Calculated properties

[DFT-r2SCAN] amorphous In-Ga-Zn oxide (In:Ga:Zn = 2:1:3), Zn atom (bonded to 4 O; to 5 O without the defect; 2.11 Å from the defect) at an O vacancy (charge +2; the missing O was bonded to 1 In, 1 Ga and 2 Zn; nearest metals Zn at 2.1 Å, Zn at 2.1 Å, In at 2.4 Å, Ga at 2.6 Å and In at 3.0 Å) (remark: such values missed their lab check; a learned potential made the glass): ⁶⁷Zn C_Q = -25.4 MHz, asymmetry parameter η of the electric field gradient tensor = 0.57
[DFT-r2SCAN] a-InGaZnO4, Zn atom (bonded to 4 O; 2.49 Å from the defect) at an O vacancy (charge +2; the missing O was bonded to 2 Ga and 1 Zn; nearest metals Ga at 1.6 Å, Zn at 1.9 Å, Zn at 2.5 Å, Ga at 2.8 Å and Zn at 3.1 Å) (remark: such values missed their lab check; a learned potential made the glass; includes a lasting rearrangement of the glass): ⁶⁷Zn C_Q = 17.8 MHz, asymmetry parameter η of the electric field gradient tensor = 0.88
[HSE06 on r2SCAN geometries] amorphous indium zinc oxide with an atomic In:Zn ratio of 1:2, Zn atom (bonded to 4 O; 2.40 Å from the defect) at interstitial H (charge -1; as a hydroxyl; nearest metals Zn at 2.4 Å, In at 2.4 Å, In at 2.8 Å, Zn at 3.0 Å and In at 3.0 Å) (remark: such values missed their lab check; a learned potential made the glass; it may ionize in a larger cell; metals trap two of the electrons, and in HSE06 such forms are almost never as stable as charge +1): ⁶⁷Zn C_Q = -19.1 MHz
[r2SCAN with semicore states] amorphous gallium zinc oxide with an atomic Ga:Zn ratio of 1:2, Zn atom (bonded to 5 O at 1.98 to 2.30 Å), pristine, quenched model 1 (remark: such values missed their lab check; a learned potential made the glass; the sign means little, as η is near 1): ⁶⁷Zn C_Q = -14.9 MHz